DFT results

With DFT-PBEsol, we obtain for neutral antisite Zn on the Sn sublattice in monoclinic Cu₂ZnSnO₄ in C2/m (32 atoms per supercell) a total spin magnetic moment of the cell of 2 μ_B and a largest single-site spin moment (m_max) of 0.181 μ_B. With DFT-HSE06, we obtain for Cd at the Ag position in orthorhombic K₂AgSb in Cmcm (1 out of 8) (remark: doubtful) a total spin magnetic moment of the cell of 0.500 μ_B and a largest single-site spin moment (m_max) of 0.040 μ_B. With DFT (LDA), we obtain for a neutral Se vacancy (site 2 of 4) in monoclinic Mo₄SSe₄Te₃ in Cm (24 atoms per supercell) a total spin magnetic moment of the cell of 0.001 μ_B and a largest single-site spin moment (m_max) of 0.001 μ_B. Calculations on a neutral Li interstitial defect in monoclinic Ba₂Zr₃O₈ in C2/m (26 atoms per supercell) with AM05 (remark: doubtful) yield a total spin magnetic moment of the cell of 0.012 μ_B and a largest single-site spin moment (m_max) of 0.002 μ_B. With DFT (LDA), we obtain for the neutral Na self-interstitial in trigonal Na₂ThF₆ in P3̄1m (27 atoms per supercell) (remark: doubtful) a total spin magnetic moment of the cell of 0.001 μ_B and a largest single-site spin moment (m_max) of 0.000 μ_B. With DFT-PBEsol, we obtain for C substituting for N in Sc3NO3 in P21/m (1 in 4) a total spin magnetic moment of the cell of 1 μ_B and a largest single-site spin moment (m_max) of 0.442 μ_B. With DFT (LDA), we obtain for Te at the I position in monoclinic SbSI in C2/m (1 out of 12) (remark: doubtful) a total spin magnetic moment of the cell of 0.493 μ_B and a largest single-site spin moment (m_max) of 0.281 μ_B. Calculations on Zn at the Ga position in monoclinic Ga₂Si₂O₇ in C2/m (1 out of 8) with DFT-r2SCAN yield a total spin magnetic moment of the cell of 1 μ_B and a largest single-site spin moment (m_max) of 0.090 μ_B.